First-principles data

Ga4PtRh [I41/amd] / DFT-r2SCAN / DOS at E_F: 0.39 per eV per atom
Sc3CNS [P-3m1] / DFT-r2SCAN / DOS at E_F: 0.27 per eV per atom
GaFe4Nb [F-43m] / DFT-r2SCAN / DOS at E_F: 0.44 per eV per atom
Ca2LaZn9 [R-3m] / DFT-r2SCAN / DOS at E_F: 0.42 per eV per atom
Mo4V3Ti2 [P-3m1] / DFT-r2SCAN / DOS at E_F: 1.04 per eV per atom
Fe8V [I4/mmm] / DFT-r2SCAN / DOS at E_F: 0.55 per eV per atom
Pd2RhCaB [P4/mmm] / DFT-r2SCAN / DOS at E_F: 0.14 per eV per atom
3R-Ta2CS2 [R-3m] / r2SCAN+rVV10 / DOS at E_F: 0.28 per eV per atom
Ca3Sn2N2 [P21/m] / DFT-r2SCAN / DOS at E_F: 0.17 per eV per atom
AlNi4Si2 [P21/m] / DFT-r2SCAN / DOS at E_F: 0.40 per eV per atom
EuPd2Ge [Pnma] / DFT-r2SCAN / DOS at E_F: 0.92 per eV per atom
Ti2Ni2Ir2GaAl [P-4m2] / DFT-r2SCAN / DOS at E_F: 0.34 per eV per atom
Ru4MnTi5 [P4/mmm] / DFT-r2SCAN / DOS at E_F: 0.33 per eV per atom
Ga2Ag4Y [Cmmm] / DFT-r2SCAN / DOS at E_F: 0.47 per eV per atom
AlNi2Sc6 [Immm] / DFT-r2SCAN / DOS at E_F: 0.79 per eV per atom
L12 Pt3Zr / DFT-r2SCAN / DOS at E_F: 0.11 per eV per atom
VNb2Ti [P4/mmm] / DFT-r2SCAN / DOS at E_F: 1.20 per eV per atom
Cu3Pd9La [C2/m] / DFT-r2SCAN / DOS at E_F: 0.70 per eV per atom
Al2IrTi3C [Fd-3m] / DFT-r2SCAN / DOS at E_F: 0.57 per eV per atom
Ni15O16 [R-3m] / r2SCAN+U / DOS at E_F: 0.17 per eV per atom
AuNi2La6 [Immm] / DFT-r2SCAN / DOS at E_F: 0.84 per eV per atom
Cu3Rh2Ni4 [C2/m] / DFT-r2SCAN / DOS at E_F: 0.93 per eV per atom
Zn3Co5 [Cmmm] / DFT-r2SCAN / DOS at E_F: 0.45 per eV per atom
GaAgMgLa [F-43m] / DFT-r2SCAN / DOS at E_F: 0.41 per eV per atom
MgZrSb [I4/mmm] / DFT-r2SCAN / DOS at E_F: 0.47 per eV per atom
Ga6NiY [P4/mmm] / DFT-r2SCAN / DOS at E_F: 0.23 per eV per atom
AlCu2Mg2 [Immm] / DFT-r2SCAN / DOS at E_F: 0.29 per eV per atom
CoFeMnTa [F-43m] / DFT-r2SCAN / DOS at E_F: 0.44 per eV per atom
Zn17Y2 [R-3m] / DFT-r2SCAN / DOS at E_F: 0.21 per eV per atom
AuPtBa2 [Fm-3m] / DFT-r2SCAN / DOS at E_F: 0.47 per eV per atom
Zn2Cu10Y [Fmmm] / DFT-r2SCAN / DOS at E_F: 0.35 per eV per atom
Pt5GeSb [P4/mmm] / DFT-r2SCAN / DOS at E_F: 0.58 per eV per atom